| Crystal | Space group | System | Theory | Remark | Result |
|---|---|---|---|---|---|
| GaAlSe3 | Cmc21 | sheet, 2 layers | DFT (LDA) | - | ionization potential 6.25 eV |
| PbO2 | Pnnm | (010) surface, 12.5 Å film | HSEsol+SOC | doubtful: it includes the strain energy of another functional's geometry | surface energy 0.96 J/m² |
| WSnS2Te2 | Cm | As substituting for Te (9-fold site), 1 in 12 | rev-vdW-DF2 | doubtful: the cells may differ in a second way, such as a distortion that only some of them made, so their differences needn't come from the stated change | density of states within about 0.4 eV of the Fermi level 0.391 states/eV per atom |
| trigonal In<sub>5</sub>AlN<sub>4</sub>P<sub>2</sub> | P3m1 | Zn<sub>In</sub> (site 5 of 5), 20% Zn doping | DFT-PBEsol | - | density of states within about 0.4 eV of the Fermi level 0.143 states/eV per atom |
| monoclinic Zr<sub>2</sub>Nb<sub>2</sub>WC<sub>5</sub> | Cm | - | HSE12 | - | density of states within about 0.4 eV of the Fermi level 0.212 states/eV per atom |
| triclinic TiTaNb<sub>3</sub> | P-1 | - | BEEF-vdW | - | density of states within about 0.4 eV of the Fermi level 1.453 states/eV per atom |
| L12 Co<sub>3</sub>Pd | - | (111) slab, 8.3 Å thick layer | v2-sregTM | - | work function 4.97 eV |
| tetragonal Sr<sub>4</sub>PbS<sub>5</sub> | I4/mmm | - | GAM | - | energy of formation -1.57 eV per atom |
| FrPbCO3F | P-6m2 | (11-20) surface, 5.4 Å film | DFT-PBEsol | - | calculated smallest direct gap 3.514 eV |
| tetragonal BaRh<sub>2</sub>B<sub>2</sub> | I4/mmm | (101) slab, 11.0 Å thick layer | DFT (r2SCAN) | - | calculated band gap 0.00 eV |
| rhombohedral YInSe<sub>2</sub> | R3m | - | MS-PBEl | - | calculated widest gap near the Fermi level 0.772 eV; calculated gap between filled and empty levels 0.772 eV |
| tetragonal Zn<sub>2</sub>SnGeN<sub>4</sub> | I-4 | Al<sub>Zn</sub> (site 1 of 2), 1 out of 8 | SevenNet-0 (machine-learned potential) | - | substitution energy -2.60 eV |
| monoclinic BaPdMnGa | Cm | - | PBEsol+DMFT | - | largest lasting moment of a d shell in the paramagnet 3.626 μB; largest instantaneous moment of a d shell 3.732 μB |
| CoPtNi5 | R3m | (11-20) surface, 6.4 Å film | DFT (LDA) | - | density of states within about 0.2 eV of the Fermi level 1.685 states/eV per atom; spin polarisation near the Fermi level -69.18 %; largest spin moment on one atom 1.861 μB |
| hexagonal NaSe (disodium diselenide) | P6<sub>3</sub>/mmc | Cl<sub>Se</sub>, 1 out of 16 | DFT (r2SCAN) | - | substitution energy -0.97 eV |
| Ca2Pt7CuP3 | I-4m2 | neutral H interstitial, 26-atom cell, from the pure elements | rev-vdW-DF2 | doubtful: it includes the strain energy of another functional's geometry | defect formation energy 0.47 eV |